DFT-HSE06 predicts that Cl5InK2 (space group C2) has a mean distance from the Cl site to its first shell of neighbours of 2.470 Å.